Task: estimate the DFT-r2SCAN result for TaRuCo in P63/mmc.
Answer: volume 13.6 Å³/atom

Task: estimate the DFT-HSE06 result for Hf4AgGa in I422.
Answer: volume 20.4 Å³/atom

Task: estimate the SOGGA result for Mg3Lu in Fm-3m.
Answer: volume 23.2 Å³/atom

Q: What does PET-OMat-S (machine-learned potential) give for TiTaCoAl5 in P4/mmm (remark: not the ground state)?
A: The volume is 15.4 Å³/atom.